DFT results

When aminated m-HfO2(001) (3.8 bridging NH2, 3.8 bridging OH per nm²) with adsorbed MoCl5 (coverage 0.95 per nm², intact) is calculated with r²SCAN+rVV10 (remark: partly dissociated, with a bond stretched by over 18%; the surface is metastable, as it has a lower form), the shortest bond from adsorbate Cl to surface Hf is 2.65 Å, the shortest bond from adsorbate Mo to surface N is 2.30 Å, the shortest bond from adsorbate Mo to surface O is 1.94 Å, the shortest hydrogen bond (O-H···Cl, from the surface's H to the acceptor) is 2.34 Å and the largest change in Mo-Cl bond length on adsorption is 0.431 Å. When the reaction Zn-O-H* + TiCl4 → Zn-O-TiCl3* + HCl (next cycle's ligand exchange; following O-H* + ZnMe2 → O-ZnMe* + CH4 and then O-ZnMe* + H2O → O-Zn(OH)* + CH4; the grafted Zn is bonded to one O and one OH of the surface) on α-cristobalite SiO2(101) with 4.9 single silanols per nm² (1.63 nm² cell) is calculated with rev-vdW-DF2//r²SCAN+rVV10 (remark: r2SCAN+rVV10 missed its lab check on barriers; other bonds change too), the activation barrier (from the start of the path) is 0.87 eV, the transition-state energy (relative to the separated reactants) is -0.44 eV, the reverse barrier (from the adsorbed products) is 0.16 eV and the overall barrier (largest rise from any state to a later one, desorption included) is 0.99 eV. When Sb on Se's site in free-standing monolayer 1T-SnSe2 is calculated with r²SCAN+rVV10 with spin–orbit coupling (remark: such values missed their lab check), the transition level above valence band (+1/-1) is 0.88 eV, the transition level below conduction band (+1/-1) is 0.19 eV and the transition level relative to the vacuum level (+1/-1) is -5.41 eV. We ran HSE06//r²SCAN+rVV10 on the reaction O(surface) + H2S(g) → S(surface) + H2O(g) on initially bare MgO(100) with 0.7 × 10¹⁴ O cm⁻² replaced by S (1.41 nm² cell) (remark: not checked against measurements) and found that its mean reaction energy (from zero up to this coverage) is 0.02 eV. We ran r²SCAN+rVV10 on HfO2 (polar orthorhombic, No. 29) doped with Mg and Nb on 6.25% and 12.5% of the cation sites respectively (stress-free, one quasi-random Hf26Nb4Mg2O64 cell, uniform polarization reversal with oxygen crossing the cation planes, through Pbcm) (remark: not checked against measurements) and found that its switching barrier is 158.7 meV per formula unit, its energy of the reversed state relative to the start, with the dopants left in place is 4.8 meV per formula unit and its spontaneous polarization (half the charge switched along c) is 69.5 μC/cm². When B-for-Si substitutional defect at the coincidence heterointerface between C54 TiSi2(001) and bcc Ta(110) (substituting on the most open Si site, one solute atom per 1.18 nm², matched at 6:15 surface cells, rotated by 10.7°, Ta strained by 1.6% and 0.2%, with a the shortest axis and c the longest) is calculated with DFT (r2SCAN) (remark: not checked against measurements; an idealized interface, with no sites tried inside the Ta; may depend strongly on the coverage), the segregation energy from a substitutional site in bulk TiSi2 (negative if bound) is -0.25 eV. When an In atom (bonded to 5 O; 2.76 Å from the defect) at an O vacancy (charge +2; the missing O was bonded to 4 In; nearest metals In at 2.2 Å, In at 2.4 Å, In at 2.7 Å, In at 2.8 Å and In at 3.5 Å) in amorphous In-Ga-Zn oxide (In:Ga:Zn = 10:1:1) is calculated with HSE06 on r²SCAN geometries (remark: such values missed their lab check, which had only other elements; a learned potential made the glass), the quadrupole coupling C_Q of ¹¹⁵In is 342 MHz. When an extra Re atom in amorphous TiB2 (relaxed from the largest voids, mean over sites) is calculated with RPBE on r²SCAN geometries (remark: not checked against measurements; a learned potential made the glass; the glass settled further at some sites), the solution energy (against bulk Re) is -0.33 eV.